Calculations on GaPtSc (#62) with PBEsol + Boltzmann transport (remark: the same calculation in r2SCAN missed its lab check) yield a ρph along the a axis at 295 K of 23.1 μΩ cm, an electrical resistivity due to phonon scattering at 295 K, current along b of 27.0 μΩ cm, a ρc(295 K), phonon-limited of 43.1 μΩ cm and an orientationally averaged phonon-limited resistivity at 295 K of 29.0 μΩ cm.